Q: What does r2SCAN+rVV10 give for the reaction Ru(tmm)(CO)3 → Ru(tmm)(CO)2* + CO (Ru(tmm)(CO)3 = tricarbonyl(trimethylenemethane)ruthenium) on α-cristobalite SiO2(101) with 4.9 single silanols per nm² (1.63 nm² cell) (remark: this method missed its lab check on barriers; a lower path may exist)?
A: The activation barrier (from the adsorbed state) is 1.71 eV and the transition-state energy (relative to the separated reactants) is 1.11 eV.

Q: What does r2SCAN+rVV10 give for the reaction EtI → C2H4I* + H* (by C-H scission, with the H going to the surface's N; EtI = iodoethane) on clean TiN(100) (1.16 nm² periodic slab model) (remark: this method missed its lab check on barriers; a lower path may exist)?
A: The activation barrier (from the adsorbed state) is 1.09 eV and the transition-state energy (relative to the separated reactants) is 0.38 eV.

Task: estimate the rev-vdW-DF2//r2SCAN+rVV10 result for the reaction Ru(PhEt)(Et-chd·H)* + H2 → Ru(Et-chd·H)(H2)* + PhEt (with further changes of bonds, with the co-reactant's H-H bond parted) on hydroxylated monoclinic ZrO2(-111), with 4.5 bridging OH per nm², carrying the product of O-H* + Ru(PhEt)(Et-chd) → O-Ru(PhEt)(Et-chd·H)* (1.33 nm² cell) (remark: not checked against measurements; a lower path may exist; an unconfirmed saddle; other bonds change too; the saddle may be that of another motion).
Answer: activation barrier (from the adsorbed state) 1.38 eV and transition-state energy (relative to the separated reactants) 1.18 eV

Q: What does rev-vdW-DF2//r2SCAN+rVV10 give for the reaction [C4H9S]* + AlEt3 → Et* + [C4H9S]AlEt2 (AlEt3 = triethylaluminium) at a full inhibitor layer of butanethiol (bound by BuSH → C4H9S* + ½ H2; 6.1 per nm²), less one molecule per cell, on bare W(110) surface (1.48 nm² periodic slab model) (remark: not checked against measurements; from a constrained structure, not a true saddle; its electronic state is in doubt; the reference layer relaxed to a lower form)?
A: The activation barrier (from the adsorbed state) is 1.34 eV.

Task: estimate the HSE06-D3(BJ)//r2SCAN+rVV10 result for the reaction HfCl4 → HfCl3* + Cl* on aminated (001) surface of monoclinic HfO2 with bridging NH2 and OH densities of 3.8 and 3.8 nm⁻², respectively (1.06 nm² periodic slab model) (remark: r2SCAN+rVV10 missed its lab check on barriers; a lower path may exist; the slab has a lower form).
Answer: activation barrier (from the adsorbed state) 1.77 eV and transition-state energy (relative to the separated reactants) -0.88 eV

Q: What does optB88-vdW//r2SCAN+rVV10 give for the reaction Mo(cht)(CO)2* + H2 → Mo(cht)(CO)(H2)* + CO on β-Si3N4(0001) with 6.0 OH and 6.0 NH per nm², carrying the product of Mo(cht)(CO)3 → Mo(cht)(CO)2* + CO (1.50 nm² periodic slab model) (remark: not checked against measurements; a lower path may exist; the precursor's own reaction is doubtful; the slab has a lower form)?
A: The activation barrier (from the adsorbed state) is 1.62 eV and the transition-state energy (relative to the separated reactants) is 1.51 eV.

Task: estimate the r2SCAN+rVV10 result for the reaction MoOCl4 → MoOCl3* + Cl* (opening one of the surface's Si-Si bonds) on Si(100)-(2×1), with one H on each dimer atom (1.18 nm² cell) (remark: this method missed its lab check on barriers; a higher saddle may lie on the way; a spin crossing wasn't calculated; an electron probably moves on adsorption; an unconfirmed saddle; its electronic state is in doubt; the path was followed in a higher electronic state).
Answer: activation barrier (from the adsorbed state) 0.96 eV

Task: estimate the optB88-vdW//r2SCAN+rVV10 result for the reaction C3H4F3S* → C3H4F3* + S* at a full inhibitor layer of CF3C2H4SH (bound by CF3C2H4SH → C3H4SF3* + ½ H2; 5.7 per nm²) on bare Ru(0001) (1.57 nm² cell) (remark: r2SCAN+rVV10 missed its lab check on layers' densities and losses).
Answer: activation barrier 0.80 eV

Q: What does HSE06-D3(BJ)//r2SCAN+rVV10 give for the reaction O-H* + MoCl5 → O-MoCl4* + HCl on hydroxylated rutile SnO2(110), with 4.7 terminal OH and 4.7 bridging OH per nm² (1.29 nm² cell) (remark: r2SCAN+rVV10 missed its lab check on barriers; includes a surface proton's move; other bonds change too; sensitive to the slab's thickness; the saddle may be that of another motion)?
A: The activation barrier (from the adsorbed state) is 0.79 eV.

Task: estimate the rev-vdW-DF2//r2SCAN+rVV10 result for the reaction Si-H* + B2H6 → Si-B2H5* + H2 on Si0.5Ge0.5(100)-(2×1) with the dangling bond of each dimer atom saturated by one H (1.22 nm² periodic slab model) (remark: r2SCAN+rVV10 missed its lab check on barriers; an approximate top, which may be no true saddle; one random arrangement of the alloy).
Answer: activation barrier (from the adsorbed state) 1.62 eV and transition-state energy (relative to the separated reactants) 1.41 eV

Task: estimate the RPBE//r2SCAN+rVV10 result for the reaction MoO2(acac)2 → MoO2(acac)* + acac* (MoO2(acac)2 = bis(acetylacetonato)dioxomolybdenum) on bare Cu(111) (1.48 nm² cell) (remark: r2SCAN+rVV10 missed its lab check on barriers; a higher saddle may lie on the way; crowded by its periodic images; the saddle may be that of another motion).
Answer: activation barrier (from the adsorbed state) 1.88 eV and transition-state energy (relative to the separated reactants) 2.71 eV

Q: What does HSE06-D3(BJ)//r2SCAN+rVV10 give for the reaction Ru(chd)(CO)2* + H2 → RuH(CO)2(chd·H)* (and then RuC8H10O2 leaves to the gas) on amorphous Al2O3 with 7.2 OH per nm², carrying the product of Ru(chd)(CO)3 → Ru(chd)(CO)2* + CO (1.11 nm² cell) (remark: not checked against measurements; one patch of a glass that a learned potential made; the saddle covers only part of the step; the saddle may be that of another motion; the slab has a lower form)?
A: The activation barrier (from the adsorbed state) is 0.76 eV and the transition-state energy (relative to the separated reactants) is 0.64 eV.

Q: What does r2SCAN+rVV10 give for the reaction O-H* + Ru(cymene)(chd) → O-Ru(cymene)(chd·H)* (Ru(cymene)(chd) = (1,3-cyclohexadiene)(p-cymene)ruthenium) on amorphous Ta2O5 with 4.7 OH per 100 Å² of surface (1.27 nm² periodic slab model) (remark: this method missed its lab check on barriers; a lower path may exist; one patch of a glass that a learned potential made; the slab has a lower form)?
A: The activation barrier (from the adsorbed state) is 0.97 eV and the transition-state energy (relative to the separated reactants) is -0.53 eV.

Task: estimate the r2SCAN+rVV10 result for the reaction MoO2Br* + H2 → MoHO2* + HBr on a-WO3:OH (4.1 nm⁻², W native-oxide model) after MoO2Br2 chemisorption, O-H* + MoO2Br2 → O-MoO2Br* + HBr (1.46 nm² periodic slab model) (remark: not checked against measurements; one patch of a glass that a learned potential made).
Answer: activation barrier (from the adsorbed state) 1.05 eV, transition-state energy (relative to the separated reactants) 0.94 eV, reaction energy (from the separated reactants to the adsorbed products) 0.89 eV, reaction energy (from the separated reactants to the separated products) 1.29 eV and desorption energy of the gaseous product 0.41 eV

Q: What does rev-vdW-DF2//r2SCAN+rVV10 give for the reaction Ru(cymene)(chd) → C16H21Ru* + H* (by C-H scission, and then H2O leaves to the gas, taking the surface's OH with it; Ru(cymene)(chd) = (1,3-cyclohexadiene)(p-cymene)ruthenium) on wurtzite CoO(0001) with 5.7 bridging OH per nm² (a model of native cobalt oxide) (1.40 nm² periodic slab model) (remark: r2SCAN+rVV10 missed its lab check on barriers; a lower path may exist; this method nearly closes the oxide's gap)?
A: The activation barrier (from the adsorbed state) is 1.23 eV and the transition-state energy (relative to the separated reactants) is 0.27 eV.

Task: estimate the RPBE//r2SCAN+rVV10 result for the reaction C9H13O3Si* + H2 → SiPh(OMe)3 + H* at a full inhibitor layer of trimethoxy(phenyl)silane (bound by SiPh(OMe)3 → SiC9H13O3* + ½ H2; 1.3 per nm²) on bare Mo(110) surface (1.54 nm² periodic slab model) (remark: r2SCAN+rVV10 missed its lab check on layers' densities and losses; a barrierless path may exist).
Answer: activation barrier (from the adsorbed state) 0.30 eV, transition-state energy (relative to the separated reactants) 0.28 eV and largest barrier from a minimum on the path itself 1.36 eV

Task: estimate the r2SCAN+rVV10 result for the reaction Hf(NMe2)4 → C8H23HfN4* + H* (by C-H scission, on the surface's metal atoms; Hf(NMe2)4 = tetrakis(dimethylamido)hafnium) on bare β-Mo2N(001) (1.44 nm² periodic slab model) (remark: this method missed its lab check on barriers; r2SCAN+rVV10's magnetism here may be an artefact; the slab has a lower form).
Answer: activation barrier (from the adsorbed state) 0.60 eV and transition-state energy (relative to the separated reactants) -3.52 eV

Q: What does r2SCAN+rVV10 give for the reaction MoF6 → MoF5* + F* (with one of the surface's O pulled off it and onto the Mo) on amorphous InGaZnO4 with 6.9 OH per 100 Å² of surface (1.16 nm² periodic slab model) (remark: this method missed its lab check on barriers; a lower, reacted state exists; an approximate top, which may be no true saddle; includes a rearrangement of the surface; one patch of a glass that a learned potential made; other bonds change too; the saddle covers only part of the step; the saddle may be that of another motion; the slab has a lower form)?
A: The activation barrier (from the adsorbed state) is 0.18 eV.

Task: estimate the rev-vdW-DF2//r2SCAN+rVV10 result for the reaction Ru(dmbd)(CO)3 → C9H9O3Ru* + H* (by C-H scission; Ru(dmbd)(CO)3 = tricarbonyl(2,3-dimethylbutadiene)ruthenium) on clean TiC(100) (1.21 nm² periodic slab model) (remark: r2SCAN+rVV10 missed its lab check on barriers).
Answer: activation barrier (from the adsorbed state) 1.42 eV and transition-state energy (relative to the separated reactants) -0.37 eV